ωB97M-V//ωB97X-D3(BJ) run on gas-phase dissociation MoCl4(OiPr)⁺ → MoCl3(OiPr) + Cl⁺ (remark: not checked against measurements; far from the other functionals; the ion is at best metastable) finished: 0 K dissociation energy = 6.55 eV
r2SCAN run on low-density non-crystalline InGaZnO4 (mass density 5.53 g/cm³), In atom (bonded to 6 O at 2.06 to 2.43 Å), quenched sample no. 3, free of defects (remark: such values missed their lab check, which had only other elements; a learned potential made the glass) finished: ¹¹⁵In quadrupolar coupling constant C_Q = -200 MHz, EFG asymmetry parameter η = 0.29
rev-vdW-DF2//r²SCAN+rVV10 run on amorphous SiO2 with 4.1 OH per nm², reaction O-H* + RuCp2 → O-Ru(C5H5)* + CpH (RuCp2 = bis(cyclopentadienyl)ruthenium) at a full inhibitor layer of (dimethylamino)trimethylsilane (bound by SiMe3(NMe2) + H* → SiC3H9* + C2H7N; 2.8 per nm²), less one molecule per cell,, 1.45 nm² cell (remark: not checked against measurements; one patch of a glass that a learned potential made; the slab has a lower form) finished: apparent barrier (transition state vs. separated reactants) = 1.63 eV, E_TS − E_IS, with the adsorbed state as initial state (IS) = 2.27 eV, change in transition-state energy on inhibition, inhibited minus uninhibited, most favourable site on each surface = 0.99 eV, final-state energy with products adsorbed, relative to reactants at infinite separation = 0.64 eV, reaction energy to the fully separated products, referenced to the separated reactants = 2.11 eV
PBEsol run on Y,Ti-codoped polar orthorhombic (Pca2_1) Hf0.5Zr0.5O2 with Y on 6.25% and Ti on 3.12% of the cation sites and compensating vacancies on 1.56% of the O sites, stress-free, single Zr15Hf14Y2TiO63 special quasirandom structure, collective polarization reversal through the Pbcm intermediate with oxygen crossing the cation planes (remark: not checked against measurements) finished: energy barrier for polarization reversal = 140.6 meV per formula unit, energy offset of the reversed-polarization state from the starting state, without dopant migration = 6.5 meV per formula unit, ½ΔP on switching, c-axis component = 67.3 μC cm⁻²